Calculated properties

TiSn3O8 (Immm, orthorhombic), interstitial H atom; r²SCAN with HSE06 band edges (remark: further charges may be stable); transition level ε(+/0) measured from the VBM: 3.10 eV; transition level ε(+/0) measured down from the CBM: 0.66 eV
BaSnS3 (Pnma, orthorhombic), Sn antisite on the S site, multiplicity 4, Wyckoff letter c, fractional position 0.47, 0.25, 0.1; r²SCAN+rVV10 with HSE06 band edges; transition level ε(4+/2+) measured from the VBM: 0.65 eV; transition level ε(4+/2+) measured down from the CBM: 1.04 eV; transition level ε(0/−) measured from the VBM: 1.48 eV; transition level ε(0/−) measured down from the CBM: 0.20 eV; transition level ε(−/2−) measured from the VBM: 1.62 eV; transition level ε(−/2−) measured down from the CBM: 0.06 eV
Ba6SrZr(BO3)6 (R-3, rhombohedral), B vacancy; r²SCAN with HSE06 band edges (remark: further charges may be stable); transition level ε(−/3−) measured from the VBM: 2.89 eV; transition level ε(−/3−) measured down from the CBM: 2.98 eV
HfZrO4 (Pc), La on Hf's site next to Y on Zr's site, an ordered alloy; r2SCAN (remark: the host may rearrange around La_Hf–Y_Zr(+2); the host may rearrange around La_Hf–Y_Zr(+1)); transition level ε(2+/+) measured from the VBM: -0.07 eV
CsTmS2 (R-3m, rhombohedral), Tm antisite on the Cs site; HSE06 (remark: 4f levels left out); transition level ε(2+/+) measured from the VBM: 2.32 eV; transition level ε(2+/+) measured down from the CBM: 0.68 eV
C32H28F6N8O4Zn (P-1, triclinic), F vacancy, Wyckoff position 2i (0.5, 1.0, 0.66); r²SCAN+rVV10 with HSE06 band edges; transition level ε(+/0) measured from the VBM: 0.93 eV; transition level ε(+/0) measured down from the CBM: 4.34 eV; transition level ε(0/−) measured from the VBM: 3.76 eV; transition level ε(0/−) measured down from the CBM: 1.51 eV
Na6CdCl8 (Fm-3m), interstitial Cd; HSE06 (remark: further charges may be stable); transition level ε(2+/+) measured from the VBM: 3.48 eV; transition level ε(2+/+) measured down from the CBM: 2.12 eV; transition level ε(+/0) measured from the VBM: 3.66 eV; transition level ε(+/0) measured down from the CBM: 1.94 eV
MgZnSeS (R3m), Mg vacancy; HSE06; transition level ε(2+/0) measured from the VBM: 0.72 eV; transition level ε(2+/0) measured down from the CBM: 2.31 eV; transition level ε(0/−) measured from the VBM: 0.79 eV; transition level ε(0/−) measured down from the CBM: 2.23 eV; transition level ε(−/2−) measured from the VBM: 1.00 eV; transition level ε(−/2−) measured down from the CBM: 2.02 eV
Al11O15N (P1, triclinic), C incorporated on the O sublattice, crystallographic site 1a located at 0.78, 0.74, 0.99; r²SCAN with HSE06 band edges; transition level ε(+/0) measured from the VBM: 2.33 eV; transition level ε(+/0) measured down from the CBM: 3.63 eV; transition level ε(0/−) measured from the VBM: 2.56 eV; transition level ε(0/−) measured down from the CBM: 3.40 eV; transition level ε(−/2−) measured from the VBM: 3.82 eV; transition level ε(−/2−) measured down from the CBM: 2.14 eV
KNdS2 (R-3m, rhombohedral), Cl incorporated on the S sublattice; HSE06 (remark: 4f levels left out); transition level ε(+/0) measured from the VBM: 3.07 eV; transition level ε(+/0) measured down from the CBM: 0.06 eV
Zn3BeSe4 (P-43m, cubic), Zn antisite on the Se site; HSE06; transition level ε(−/2−) measured from the VBM: 2.93 eV; transition level ε(−/2−) measured down from the CBM: 0.06 eV
MgSiO3 ilmenite, O self-interstitial; r²SCAN with HSE06 band edges (remark: further charges may be stable); transition level ε(+/0) measured from the VBM: 1.52 eV; transition level ε(+/0) measured down from the CBM: 6.61 eV; transition level ε(0/2−) measured from the VBM: 4.84 eV; transition level ε(0/2−) measured down from the CBM: 3.29 eV